Calculated properties

## polar orthorhombic (Pca21) ZrO2 with Ba on 6.25% of the cation sites and compensating vacancies on 3.12% of the O sites, epitaxial constraint: polar phase (111), biaxial strain +2%, orientation of lowest energy for this phase, 1 SQS, Zr30Ba2O62
r2SCAN+rVV10 results
remark: the best-oriented polar phase is strongly distorted
volume per cation site: 35.07 Å^3
in-plane film stress, averaged over the two in-plane directions (tensile > 0): 2.7 GPa

## cation-deficient wurtzite ZnO with 2.08% of cation sites vacant to compensate Y on 4.17% of cation sites, zero pressure, one Zn45Y2O48 SQS
r2SCAN+rVV10 results
volume per cation site: 23.59 Å^3
c/a axial ratio: 1.599
mean internal coordinate u: 0.3806

## Pca2₁ Hf0.25Zr0.75O2 with 3.12% Ti on the cation sites, unstressed, a single quasi-random Zr24Hf7TiO64 supercell, uniform P reversal in which polar and spacer layers trade places
r2SCAN+rVV10 results
remark: another path to the same state is lower
saddle-point volume per cation site: 35.91 Å^3
theoretical electronic band gap (at the transition state): 3.91 eV

## cubic zinc-blende ZnS with 16.7% of the cations substituted by Cd, zero pressure, one Zn40Cd8S48 SQS
r2SCAN+rVV10 results
volume per cation site: 40.39 Å^3

## antipolar orthorhombic (Pbca) ZrO2 with La on 12.5% of the cation sites and compensating vacancies on 3.12% of the O sites, clamped to the polar phase's (001) plane at -2% biaxial strain, in its own lowest orientation, one quasi-random Zr28La4O62 cell
r2SCAN+rVV10 results
volume per cation site: 34.69 Å^3
in-plane film stress, averaged over the two in-plane directions (tensile > 0): -3.5 GPa